B2 NiAl (Pm-3m) (+1.6% biaxial strain in the (111) plane, other dimensions held) was studied in EAM (force field), where its minimum optical phonon frequency ω_min at the Γ point (imaginary modes negative) equals 301.5 cm-1. ordered AlP0.5Sb0.5 (P-4m2) was studied in DFT (PBE), where its cell volume per atom equals 25.2 Å³ per atom. PbSiGe2 (P-4m2) (under uniaxial strain of +1% in the [110] direction, other dimensions fixed) was studied in PET-MAD-S 1.6 (machine-learned potential), where its strain-induced change in total energy equals 0.662 meV atom⁻¹ and its uniaxial normal stress (compression negative) equals 0.837 GPa. Within DFT (PBEsol), Zr6AlSb (C2/m) (+2% isotropic strain within the (001) plane) is found to have a density of electronic states g(E) within roughly 0.2 eV on either side of the Fermi level of 1.059 states/eV per atom, a strain-induced change in total energy of 5.328 meV atom⁻¹ and an average in-plane stress (tensile positive) of 2.193 GPa. Within SevenNet-l3i5 (machine-learned potential), AgCdO2 (R-3m) is found to have a cell volume per atom of 13.5 Å³ per atom. Within DFT (PBEsol), CaSc2Si2 (P4mm) is found to have a cell volume per atom of 29.0 Å³ per atom. ZrS2 (Fm-3m) was studied in GFN1-xTB (tight binding), where its density of electronic states g(E) within roughly 0.2 eV on either side of the Fermi level equals 0.619 states/eV per atom and its avg. Fermi velocity vF equals 1.246 10⁵ m/s. NiCu (Pmmn) (-0.75% biaxial strain in the (001) plane) was studied in PW91, where its calculated band gap equals 0.00 eV.